Calculated properties

the aqueous cleavage of the Ge-O bond of Ge(OH)F2-OSiH3 (a cluster model of SiGe's oxide) by HF (3 further explicit waters, etchant at 1 mol/L, associative path) was studied in ωB97M-V/SMD//B3LYP-D4 (remark: this method missed its lab check), where its electronic energy change from the isolated reactants to the first TS (germanium–fluorine bond formation and 2 hydrogen transfers) equals -38.5 kJ/mol, its electronic energy of the first intermediate (adduct) relative to the separated reactants equals -84.1 kJ/mol, its SCF energy of TS2 relative to the separated reactants, Ge-O bond making with H transfer equals -59.5 kJ/mol, its electronic energy of the addition intermediate Int2 relative to the separated-reactant asymptote equals -103.5 kJ/mol, its ΔE(TS3) vs. separated reactants (2 H transfers) equals -73.1 kJ/mol and its relative electronic energy of intermediate 3 (adduct, separated reactants as zero) equals -85.1 kJ/mol. the aqueous oxidation of the Si-Si bond of Si(SiH3)2F-SiH3 (a cluster model of silicon) by H2SO5 (3 further explicit waters, etchant at 1 mol/L, its parts already together, multistep oxidation) was studied in ωB97M-V/SMD//B3LYP-D4 (remark: this method missed its lab check; the vibrations don't confirm a saddle), where its relative electronic energy of TS1 (Si–O formation and H transfer, separated reactants set to zero) equals 25.2 kJ/mol.